| Crystal | Symmetry | Case | lab value | Functional | Remark | Result |
|---|---|---|---|---|---|---|
| trigonal Ge6 S1 Se4 Te1 | P3m1 | neutral S-on-Se antisite defect (site 4 of 4), 36 atoms per supercell | - | HSE06 | - | average outward displacement of the defect's nearest neighbors -0.025 angstrom; maximum atomic displacement in the host lattice 0.081 angstrom |
| monoclinic Br1 Cl1 Fr5 I3 | Cm | - | - | PET-MAD-S 1.6 (machine-learned potential) | - | bulk elastic modulus 9 GPa |
| trigonal K3 Nb2 O9 Ti1 | P-3m1 | neutral K vacancy (site 2 of 2), 30-atom simulation cell, with respect to the elemental phases | - | PBEsol | - | formation enthalpy 4.61 eV |
| hexagonal B4 Fe1 Nb1 | P6/mmm | Cr substitutional on Fe, 1 out of 4 | - | PBEsol | - | substitution energy E_sub -0.23 eV |
| trigonal Hg2 Se3 Zn1 | P3m1 | - | - | r2SCAN | - | a-axis lattice constant 4.235 angstrom; unit-cell edge length c 10.49 angstrom |
| tetragonal Fe4 Mo1 V5 (110) | P4/mmm | slab thickness = 6.2 Å | - | vdW-DF2 | doubtful | D(E) averaged from about 0.2 eV below to about 0.2 eV above EF 1.335 states/eV per atom; spin polarization near EF 2.16 %; largest single-site spin moment (m_max) 1.370 Bohr magnetons |
| Nb2VGe6 | C222 | - | - | PET-OMat-S (machine-learned potential) | - | ΔEf -0.27 eV per atom |
| monoclinic Hf1 O10 Sc4 Ti1 | Cm | neutral O vacancy (site 5 of 10), 48-atom simulation cell, with respect to the elemental phases | - | MACE-MPA-0 (machine-learned potential) | - | formation enthalpy 5.15 eV |
| wurtzite MgSe | P6_3mc | Ir substitutional on Mg, Ir doping level: 6.25% | undoped MgSe (zincblende, F-43m): band gap = 4.0 eV | HSE06 | - | calculated largest Eg near the Fermi energy 2.129 eV; calculated occupied-unoccupied gap 2.129 eV; net μ_spin per cell 3 Bohr magnetons; largest single-site spin moment (m_max) 1.802 Bohr magnetons |
| rhombohedral Cd3 S2 Se1 | R3 | Sb substitutional on Se (site 2 of 2), 1 out of 4 | - | r2SCAN | - | a-axis lattice constant 7.317 angstrom; unit-cell edge length c 20.98 angstrom; mean dopant-site bond length (CN = 4) 2.766 angstrom; ΔV_atom/V_atom 1.693 % |
| Ba2Au3Ge | Pmm2 | - | - | r2SCAN+SOC | - | D(E) averaged from about 0.4 eV below to about 0.4 eV above EF 0.502 states/eV per atom |
| tetragonal Ca1 Cu1 O2 | P4/mmm | Cl substitutional on O, 1 out of 16 | - | LDA | doubtful: it includes the strain energy of another functional's geometry | substitution energy E_sub 2.33 eV |
| monoclinic Cr1 Ga1 Ta1 | C2/m | Fe substitutional on Cr, 1 out of 12 | - | PBEsol | - | substitution energy E_sub -0.22 eV |
| orthorhombic Ge1 Rh1 Sc1 | Pnma | Ti substitutional on Sc, 1 out of 8 | - | r2SCAN | - | substitution energy E_sub 0.86 eV |
| ZnReF6 | R-3 | - | - | BLYP | - | largest single-site spin moment (m_max) 2.346 Bohr magnetons |
| tetragonal ordered ZnSe0.5Te0.5 (110) | I-42d | slab thickness = 18.6 Å | - | N12-SX | - | electron affinity 3.28 eV |
| cubic Mo3 Ru1 | Pm-3n | - | - | LDA | - | D(E) averaged from about 0.4 eV below to about 0.4 eV above EF 1.102 states/eV per atom |
| tetragonal B1 Cu1 O2 (110) | I-42d | slab thickness = 9.1 Å | - | LDA | - | valence band maximum below the vacuum level 5.24 eV |
| tetragonal As1 Hf4 Ir1 | P4/mcc | - | - | PBEsol | - | ΔEf -0.74 eV per atom |
| tetragonal Mo4 Ni1 Ta5 (101) | P4/mmm | slab thickness = 9.4 Å | - | HSE06 | - | calculated energy gap 0.00 eV |
| Mg4Sn3Ge3O16 | P3m1 | neutral Mg vacancy (site 1 of 4), 26-atom cell | - | r2SCAN | - | calculated largest Eg near the Fermi energy 2.916 eV; calculated occupied-unoccupied gap 0.000 eV |
| rhombohedral ordered Rb2Se0.5Te0.5 (11-20) | R-3m | slab thickness = 8.7 Å | - | PBEsol | - | electron affinity 1.99 eV |
| monoclinic Mo2 S6 W1 | Cm | - | - | GW (G0W0 from r2SCAN) | - | calculated energy gap 1.34 eV |
| tetragonal Bi4 Ca2 Mg1 Zn1 | I-4m2 | neutral O interstitial, 32 atoms per supercell | - | WC | - | D(E) averaged from about 0.4 eV below to about 0.4 eV above EF 0.222 states/eV per atom |
| Hf6ZrNbN8 | C2 | - | - | r2SCAN | - | ΔEf -1.91 eV per atom |
| trigonal Al1 Au1 Ni1 Zr1 (10-10) | P-3m1 | slab thickness = 7.4 Å | - | HISS+SOC | - | calculated energy gap 0.00 eV |
| rhombohedral Ag1 Cl1 (11-20) | R3m | slab thickness = 8.4 Å | - | r2SCAN | - | surface energy per unit area 0.11 J m-2 |
| monoclinic S2 Sb1 Sc1 | C2/c | - | - | PBEsol | - | D(E) averaged from about 0.4 eV below to about 0.4 eV above EF 0.182 states/eV per atom; Γ-point frequency of the computational cell's topmost phonon branch 360.2 1/cm |
| trigonal Mo3 P7 Ta2 W2 | P3m1 | - | - | AM05 | - | D(E) averaged from about 0.4 eV below to about 0.4 eV above EF 0.356 states/eV per atom |
| trigonal Ba1 Ca2 P2 (10-11) | P-3m1 | slab thickness = 3.6 Å | - | HSE06 | - | nearest-neighbor distance averaged over all atoms 2.964 angstrom; slab thickness between the outermost nuclei 2.140 angstrom; shortest interatomic distance 2.843 angstrom |
| orthorhombic Ag3 P1 Te4 (100) | Pmn2_1 | slab thickness = 13.0 Å | - | HSE03 | - | calculated energy gap 1.11 eV |
| tetragonal Ge2 Mn2 Y1 | I4/mmm | neutral Ge vacancy, 25-atom simulation cell, with respect to the elemental phases | - | LDA | doubtful: it includes the strain energy of another functional's geometry | formation enthalpy 3.32 eV |